Within r2SCAN meta-GGA, the (101) surface of CuAl2-type AgIn$_{2}$ (13.4 Å thick film) is found to have a work function of 4.10 eV. Within DFT (PBEsol), the (001) surface of C38-type MnAlGe (11.7 Å thick film) is found to have a work function of 4.61 eV.